Simulation summary

Interstitial Ga in CoSi2 (Fm-3m) was studied in RPBE (remark: not checked against measurements), where its ΔE_f relative to the most stable Ga site (Co-rich limit set by E_f = 0 for a native defect) equals 2.09 eV, its ΔE_f relative to the most stable Ga site (Si-rich limit set by E_f = 0 for a native defect) equals 1.84 eV and its formation energy above that of the most favorable Ga site, for chemical potentials at the middle of their allowed range equals 1.86 eV.
Within RPBE, the Ga_Si defect in cobalt monosilicide (CoSi) (P2₁3, No. 198) (remark: not checked against measurements) is found to have a ΔE_f relative to the most stable Ga site (Co-rich limit set by E_f = 0 for a native defect) of 0.00 eV, a ΔE_f relative to the most stable Ga site (Si-rich limit set by E_f = 0 for a native defect) of 0.00 eV and a formation energy above that of the most favorable Ga site, for chemical potentials at the middle of their allowed range of 0.00 eV.